We ran DD-PBE0 on HSE06 geometries on a Cr dopant on an Al site in 2H-AlN (charge -1, spin 2, about C3v symmetry, nucleus: Cr with 4 N at 2.03 to 2.07 Å, part of the defect and with the most spin) (remark: transition-metal guests' couplings missed their lab check; the orbital term is left out, and may be large) and found that its isotropic ⁵³Cr hyperfine coupling constant is 22.0 MHz and its ⁵³Cr dipolar hyperfine coupling A_dip (A∥ = A_iso + 2A_dip) is 6.54 MHz.

When a Cr dopant on a B site in zinc-blende BN (charge +1, spin 1, about Td symmetry, nucleus: Cr with 4 N at 1.77 Å, part of the defect and with the most spin) is calculated with DD-PBE0 on HSE06 geometries (remark: transition-metal guests' couplings missed their lab check; the orbital term is left out, and may be large), the isotropic ⁵³Cr hyperfine coupling constant is 14.4 MHz and the ⁵³Cr dipolar hyperfine coupling A_dip (A∥ = A_iso + 2A_dip) is 0.00 MHz.